formula  space group  functional  result
C7H4Ag2O6S  P-1  r2SCAN+rVV10  electron DOS effective mass 2.9 m₀; N_c at 300 K 1.2e+20 cm^-3; energy separation between the two lowest conduction bands 0.02 eV; effective mass of a hole (m*_h) 4.6 m₀; m*_DOS,h 4.9 m₀; N_V (300 K) 2.7e+20 cm^-3
TiCuIn  P63/mmc  DFT-r2SCAN  reflectance at a wavelength of 450 nm 41 %; reflectance at a wavelength of 550 nm 48 %; reflectance at a wavelength of 633 nm 51 %; reflectance at a wavelength of 650 nm 51 %
Rb2ScInTe4  I-42m  r2SCAN + spin-orbit coupling  spin splitting ΔE_VB 97 meV; conduction-band spin splitting 2 meV
V2WCr  Fm-3m  DFT-r2SCAN  CIELAB lightness 81; CIE 1976 a* coordinate -1; colour coordinate b* 1; chroma in the CIE L*a*b* colour space 1
LaYNb  P4/nmm  DFT-r2SCAN  Drude plasma energy ħΩ_p 3.32 eV; square root of the mean-square Fermi velocity 3.37 ×10⁵ m/s; ρ·λ 16.6 ×10⁻¹⁶ Ω m²; ħω_p,min 2.51 eV; maximum plasma frequency 3.66 eV; resistivity × MFP along the best axis 13.9 ×10⁻¹⁶ Ω m²
YAl2Si2  P-3m1  DFT-r2SCAN  mean atoms-in-molecules (AIM) basin volume for Y 16.2 Å^3; mean atoms-in-molecules (AIM) basin volume for Al 8.3 Å^3; mean atoms-in-molecules (AIM) basin volume for Si 33.6 Å^3
Y2Ir4CuSi3  P-4m2  DFT-r2SCAN  real part of the dielectric constant at a wavelength of 633 nm -0.20; imaginary part of the dielectric function at 633 nm 24
LaMgSnBi  Pmmm  r2SCAN+rVV10  electronic DOS at the Fermi energy 0.53 per eV per atom